## RuLaBa₂O₆ [P-1], point defect Na_Ba, on 1 of 6 sublattice sites
DFT (r2SCAN) results
remark: not the ground state
net spin magnetization integrated over the cell: 8 Bohr magnetons
max. atomic spin moment m<sub>s</sub>: 1.708 Bohr magnetons

## monoclinic Sn<sub>2</sub>Ge<sub>2</sub>AsO<sub>7</sub> [Cm], far pair
DFT (r2SCAN) results
net spin magnetization integrated over the cell: 2 Bohr magnetons
max. atomic spin moment m<sub>s</sub>: 0.478 Bohr magnetons
E<sub>int</sub> of the pair (< 0 for attraction): -1.706 eV

## triclinic Ca<sub>3</sub>Mn<sub>6</sub>S<sub>2</sub>I<sub>16</sub> [P1], far pair
rVV10 results
net spin magnetization integrated over the cell: 28 Bohr magnetons
max. atomic spin moment m<sub>s</sub>: 4.502 Bohr magnetons
E<sub>int</sub> of the pair (< 0 for attraction): -0.139 eV

## cubic Laves phase PuAl<sub>2</sub>, neutral Pu vacancy, 24-atom cell
AM05 results
net spin magnetization integrated over the cell: 5.979 Bohr magnetons
max. atomic spin moment m<sub>s</sub>: 5.035 Bohr magnetons

## rhombohedral double perovskite Ba<sub>2</sub>BiTaO<sub>6</sub>, substitutional Pb impurity at the Bi site, 1 in 4
DFT (LDA) results
remark: doubtful
net spin magnetization integrated over the cell: 0.406 Bohr magnetons
max. atomic spin moment m<sub>s</sub>: 0.100 Bohr magnetons

## ErH2O2Cl [P21/m], Lu substituting for Er, 1 in 4
DFT-PBEsol results
net spin magnetization integrated over the cell: 9 Bohr magnetons
max. atomic spin moment m<sub>s</sub>: 2.881 Bohr magnetons

## monoclinic Na<sub>3</sub>ScF<sub>6</sub>, substitutional Ti impurity at the Sc site, 1 in 4
EV93 results
net spin magnetization integrated over the cell: 1 Bohr magnetons
max. atomic spin moment m<sub>s</sub>: 0.904 Bohr magnetons

## trigonal NaAcFeH<sub>6</sub> [P3m1], neutral H vacancy (site 1 of 2), 27-atom cell
rSCAN results
net spin magnetization integrated over the cell: 0.999 Bohr magnetons
max. atomic spin moment m<sub>s</sub>: 0.614 Bohr magnetons

## trigonal MgBe<sub>2</sub>N<sub>2</sub> [P-3m1], neutral Mg vacancy, 45-atom cell
DFT-PBEsol results
remark: doubtful: the moment doesn't fit the electron count, so bands are partly filled on this k-mesh
net spin magnetization integrated over the cell: 0.591 Bohr magnetons
max. atomic spin moment m<sub>s</sub>: 0.029 Bohr magnetons

## trigonal Li<sub>14</sub>MnCuO<sub>9</sub> [P3], neutral Li vacancy (site 3 of 6), 25-atom cell
HSE03 results
net spin magnetization integrated over the cell: 3 Bohr magnetons
max. atomic spin moment m<sub>s</sub>: 2.586 Bohr magnetons

## rhombohedral Al<sub>6</sub>C<sub>3</sub>N<sub>2</sub> [R-3m], substitutional Bi impurity at the Al site (next to 3 C), 1 in 18
GAM results
remark: doubtful: the moment doesn't fit the electron count, so bands are partly filled on this k-mesh
net spin magnetization integrated over the cell: 0.520 Bohr magnetons
max. atomic spin moment m<sub>s</sub>: 0.008 Bohr magnetons

## cubic Mn<sub>3</sub>SnN [Pm-3m], substitutional S impurity at the N site, 1 in 7
hybrid DFT (HSE06) results
net spin magnetization integrated over the cell: 67.02 Bohr magnetons
max. atomic spin moment m<sub>s</sub>: 3.093 Bohr magnetons

## wurtzite-stannite MgCu<sub>2</sub>SiS<sub>4</sub>, substitutional Pd impurity at the Cu site, 1 in 8
DFT (r2SCAN) results
net spin magnetization integrated over the cell: 1 Bohr magnetons
max. atomic spin moment m<sub>s</sub>: 0.430 Bohr magnetons

## Mo<sub>3</sub>S<sub>5</sub>Te, substitutional P impurity at the S site (site 3 of 5) in a sheet, 1 in 15
DFT (LDA) results
net spin magnetization integrated over the cell: 0.990 Bohr magnetons
max. atomic spin moment m<sub>s</sub>: 0.306 Bohr magnetons

## α-quartz SiO<sub>2</sub>, substitutional Li impurity at the Si site, 16.7% Li
TASK results
net spin magnetization integrated over the cell: 3 Bohr magnetons
max. atomic spin moment m<sub>s</sub>: 0.684 Bohr magnetons

## tetragonal Be<sub>2</sub>Zn<sub>3</sub>SSe<sub>4</sub> [I-4m2], substitutional P impurity at the S site, 1 in 5
DFT (r2SCAN) results
net spin magnetization integrated over the cell: 1 Bohr magnetons
max. atomic spin moment m<sub>s</sub>: 0.316 Bohr magnetons

## rhombohedral Cd<sub>2</sub>InSbO<sub>6</sub> [R3], substitutional Li impurity at the Cd site (3-fold site), 1 in 6
DFT-PBEsol results
remark: doubtful: the moment doesn't fit the electron count, so bands are partly filled on this k-mesh
net spin magnetization integrated over the cell: 0.734 Bohr magnetons
max. atomic spin moment m<sub>s</sub>: 0.090 Bohr magnetons

## trigonal RaSb<sub>2</sub>O<sub>6</sub> [P-31m], substitutional Sn impurity at the Sb site, 1 in 12
DFT-PBEsol results
remark: doubtful: the cell isn't fully relaxed
net spin magnetization integrated over the cell: 1 Bohr magnetons
max. atomic spin moment m<sub>s</sub>: 0.092 Bohr magnetons

## trigonal UBi<sub>2</sub>O<sub>6</sub> [P-3m1], substitutional Pb impurity at the Bi site, 1 in 8
BLYP+U results
net spin magnetization integrated over the cell: 0.965 Bohr magnetons
max. atomic spin moment m<sub>s</sub>: 0.120 Bohr magnetons

## monoclinic MgCd<sub>3</sub>S<sub>3</sub>Te [Cm], substitutional Bi impurity at the Te site (next to 3 Cd and 1 Mg), 1 in 4
DFT-PBEsol results
remark: doubtful
net spin magnetization integrated over the cell: 0.331 Bohr magnetons
max. atomic spin moment m<sub>s</sub>: 0.088 Bohr magnetons

## hexagonal FrMnBr<sub>3</sub> [P6<sub>3</sub>/mmc], neutral Br vacancy, 30-atom cell
r2SCAN+rVV10 results
remark: not the ground state
net spin magnetization integrated over the cell: 29 Bohr magnetons
max. atomic spin moment m<sub>s</sub>: 4.499 Bohr magnetons

## wurtzite MgTe, substitutional Hf impurity at the Mg site, 1 in 18
WC results
net spin magnetization integrated over the cell: 1.973 Bohr magnetons
max. atomic spin moment m<sub>s</sub>: 1.431 Bohr magnetons

## K2PbSnAs2 [P3m1], neutral K vacancy (3-fold site), 24-atom cell
DFT-PBEsol results
remark: doubtful
net spin magnetization integrated over the cell: 0.186 Bohr magnetons
max. atomic spin moment m<sub>s</sub>: 0.035 Bohr magnetons

## α-PbO [P4/nmm], substitutional Mn impurity at the Pb site, 1 in 16
r2SCAN+rVV10 results
remark: doubtful: the run may have ended in a false, metastable or unconverged electronic or spin state
net spin magnetization integrated over the cell: 3 Bohr magnetons
max. atomic spin moment m<sub>s</sub>: 2.868 Bohr magnetons